According to DFT-r2SCAN, orthorhombic PdY4S3 [#65] has an optical reflectivity R at 450 nm of 35 %, an optical reflectivity R at 550 nm of 37 %, an optical reflectivity R at 633 nm of 41 % and an optical reflectivity R at 650 nm of 40 %. According to DFT-r2SCAN, tetragonal Ru5ScY2B2 [#127] has an optical reflectivity R at 450 nm of 42 %, an optical reflectivity R at 550 nm of 40 %, an optical reflectivity R at 633 nm of 54 % and an optical reflectivity R at 650 nm of 57 %. At the DFT-r2SCAN level, cubic Zn4CaSr [#216] shows an optical reflectivity R at 450 nm of 71 %, an optical reflectivity R at 550 nm of 67 %, an optical reflectivity R at 633 nm of 81 % and an optical reflectivity R at 650 nm of 82 %. At the DFT-r2SCAN level, tetragonal Al3ZnLa12 [#123] shows an optical reflectivity R at 450 nm of 70 %, an optical reflectivity R at 550 nm of 72 %, an optical reflectivity R at 633 nm of 71 % and an optical reflectivity R at 650 nm of 70 %. At the DFT-r2SCAN level, orthorhombic Al4ZnCa3 [#59] shows an optical reflectivity R at 450 nm of 52 %, an optical reflectivity R at 550 nm of 57 %, an optical reflectivity R at 633 nm of 57 % and an optical reflectivity R at 650 nm of 57 %. According to DFT-r2SCAN, MgIrCu [Imma] has an optical reflectivity R at 450 nm of 55 %, an optical reflectivity R at 550 nm of 54 %, an optical reflectivity R at 633 nm of 58 % and an optical reflectivity R at 650 nm of 59 %. At the DFT-r2SCAN level, trigonal Bi2Hf4SbAs [#164] shows an optical reflectivity R at 450 nm of 49 %, an optical reflectivity R at 550 nm of 44 %, an optical reflectivity R at 633 nm of 47 % and an optical reflectivity R at 650 nm of 48 %. At the DFT-r2SCAN level, monoclinic Ga3In2Mg4 [#12] shows an optical reflectivity R at 450 nm of 84 %, an optical reflectivity R at 550 nm of 84 %, an optical reflectivity R at 633 nm of 84 % and an optical reflectivity R at 650 nm of 84 %. At the r2SCAN+rVV10 level, tetragonal Ba2Ag4GeBi3 [#115] shows an optical reflectivity R at 450 nm of 42 %, an optical reflectivity R at 550 nm of 41 %, an optical reflectivity R at 633 nm of 38 % and an optical reflectivity R at 650 nm of 37 %. At the DFT-r2SCAN level, tetragonal Zn4Ni5Fe [#123] shows an optical reflectivity R at 450 nm of 50 %, an optical reflectivity R at 550 nm of 57 %, an optical reflectivity R at 633 nm of 62 % and an optical reflectivity R at 650 nm of 63 %. According to DFT-r2SCAN, hexagonal AlHf4C2N [#194] has an optical reflectivity R at 450 nm of 48 %, an optical reflectivity R at 550 nm of 48 %, an optical reflectivity R at 633 nm of 48 % and an optical reflectivity R at 650 nm of 48 %. At the DFT-r2SCAN level, tetragonal In9HfLa2 [#123] shows an optical reflectivity R at 450 nm of 65 %, an optical reflectivity R at 550 nm of 68 %, an optical reflectivity R at 633 nm of 69 % and an optical reflectivity R at 650 nm of 69 %. According to r2SCAN+U, tetragonal CrZnMg6O8 [#123] has an optical reflectivity R at 450 nm of 7 %, an optical reflectivity R at 550 nm of 5 %, an optical reflectivity R at 633 nm of 4 % and an optical reflectivity R at 650 nm of 4 %. According to DFT-r2SCAN, orthorhombic Ta2ZrSi [#63] has an optical reflectivity R at 450 nm of 50 %, an optical reflectivity R at 550 nm of 52 %, an optical reflectivity R at 633 nm of 54 % and an optical reflectivity R at 650 nm of 54 %. At the DFT-r2SCAN level, hexagonal CsC6 [#194] shows an optical reflectivity R at 450 nm of 5 %, an optical reflectivity R at 550 nm of 56 %, an optical reflectivity R at 633 nm of 60 % and an optical reflectivity R at 650 nm of 60 %. At the DFT-r2SCAN level, orthorhombic Ga2Ca [#74] shows an optical reflectivity R at 450 nm of 63 %, an optical reflectivity R at 550 nm of 57 %, an optical reflectivity R at 633 nm of 54 % and an optical reflectivity R at 650 nm of 53 %.